{"compound": "rhombohedral Ti2SbSe2", "space_group": "R-3m, rhombohedral", "method": "r2SCAN+rVV10", "average volume per atom [A^3/atom]": 22}
{"compound": "monoclinic Np2PaCs3S6", "space_group": "C2/m, monoclinic", "method": "r2SCAN+rVV10", "average volume per atom [A^3/atom]": 30}
{"compound": "orthorhombic SnIn2O5", "space_group": "Pnma, orthorhombic", "method": "r2SCAN", "average volume per atom [A^3/atom]": 13}
{"compound": "tetragonal TiRu2Si", "space_group": "P4/mmm, tetragonal", "method": "r2SCAN", "average volume per atom [A^3/atom]": 13}